Simulation summary

compound; space group; functional; calculated band gap with spin-orbit coupling [eV]
tetragonal Ta₅B₂As; I4/mcm; r²SCAN; 0.00
monoclinic Pd₅Bi₂Sb₂; C2/m; r²SCAN; 0.00
orthorhombic SrAuZn₂Si; Imm2; r²SCAN; 0.00
rhombohedral Li₄Y₃SbS₈; R3̄m; HSE06; 2.29
monoclinic Ba₂BiIr₃O₁₂; C2/m; r²SCAN; 0.00
rhombohedral Mg₂SbS; R3̄m; r²SCAN; 0.00
orthorhombic Y₄SiCBi; Cmcm; r²SCAN; 0.00
hexagonal Ir₁₂In₂Si₇; P6̄; r²SCAN; 0.00
tetragonal CaAgAu₂; P4/mmm; r²SCAN; 0.00
tetragonal RhHg₂; P4/mmm; r²SCAN; 0.00
cubic ScMgCoPt; F4̄3m; r²SCAN; 0.00
tetragonal Sr₂NiPt₄Sb₃; P4̄m2; r²SCAN; 0.00